Computed values

DD-RSH-CAM gives Bi substituting for Sb in CdAlSbSe (R3m) (1 in 16) a calculated widest DOS gap near the Fermi level E<sub>F</sub> of 1.320 eV and a calculated energy separation between the highest filled and lowest empty states of 1.320 eV.

DFT-PBEsol predicts that the InAl<sub>3</sub>P<sub>3</sub>As(010) surface (Cm) (6.0 Å film) has a calculated electronic band gap of 0.43 eV.

BLYP predicts that the La<sub>4</sub>YCu<sub>5</sub>(110) surface (P4/mmm) (10.0 Å film) has a WF of 1.72 eV.

DFT-PBEsol gives the (010) surface of SnZnO2 (Pm) (11.9 Å film) a calculated E<sub>g</sub>^dir of 1.347 eV.

MVS gives Sn4Ge6S2Te7Se (Pm) a photon energy at which the absorption coefficient reaches 10 μm⁻¹ of 0.931 eV, a power reflection coefficient at 589 nm of 61.87 %, a refractive index at a wavelength of 589 nm of 4.798, an extinction coefficient at 589 nm of 4.088, a refractive index at a wavelength of 193 nm of 1.310 and an extinction coefficient at 193 nm of 2.101.

DFT-HSE06 gives the LiCaBi(001) surface (Pnma) (12.6 Å film) a valence band maximum below the vacuum level of 2.94 eV.

DFT (LDA) predicts that Sr3Sn2GeF18 (Immm) has a calculated electronic band gap of 5.46 eV.

DFT-r2SCAN gives the GdCd<sub>3</sub>(10-10) surface (P6<sub>3</sub>/mmc) (11.4 Å film) a WF of 3.37 eV.

DFT-HSE06 predicts that the LiCdBO<sub>3</sub>(001) surface (P-1) (16.5 Å film) has a calculated electronic band gap of 4.25 eV.

r²SCAN+SOC gives Y<sub>4</sub>P<sub>3</sub>Se (I4/mmm) a near-Fermi-level density of states (DOS, window half-width ≈ 0.4 eV) of 0.220 states/eV per atom.

DFT-r2SCAN gives the (10-10) surface of Mg6Pt2Ag (P-3m1) (4.0 Å film) (remark: doubtful) a near-Fermi-level density of states (DOS, window half-width ≈ 0.2 eV) of 0.386 states/eV per atom.

DFT-HSE06 gives In<sub>2</sub>GaAl<sub>2</sub>As<sub>5</sub> (Imm2) a calculated widest DOS gap near the Fermi level E<sub>F</sub> of 1.349 eV and a calculated energy separation between the highest filled and lowest empty states of 1.349 eV.

DFT-r2SCAN gives a substitutional Sr impurity at the Ba site in BaLaTi<sub>2</sub>O<sub>6</sub> (P4/mmm) (1 in 4) a near-Fermi-level density of states (DOS, window half-width ≈ 0.4 eV) of 0.276 states/eV per atom.

r²SCAN+rVV10 gives Mg14CrGa (P-6m2) a near-Fermi-level density of states (DOS, window half-width ≈ 0.4 eV) of 0.343 states/eV per atom, a spin polarisation near the Fermi level of -6.09 % and a maximum local spin moment of 4.228 μ_B.

BEEF-vdW predicts that a neutral vacancy on the Cu sublattice (site 1 of 2) in SrNiCu<sub>2</sub> (R3m) (32-atom cell, from the pure elements) (remark: doubtful: it includes the strain energy of another functional's geometry) has a formation enthalpy of 1.06 eV.

DFT-r2SCAN predicts that B substituting for N in Ti4InBiN2 (P-6m2) (1 in 8) has a near-Fermi-level density of states (DOS, window half-width ≈ 0.4 eV) of 0.612 states/eV per atom.